Simulation summary

PBEsol run on tetragonal Zr2AuZn (P4/mmm), (110) facet, 8.7 Å thick film finished: specific surface energy = 1.7 J m⁻²
PBEsol run on orthorhombic Ga2B4AsSb5 (Pmm2) finished: near-Fermi-level density of states (DOS, window half-width ≈ 0.4 eV) = 0.071 states/eV per atom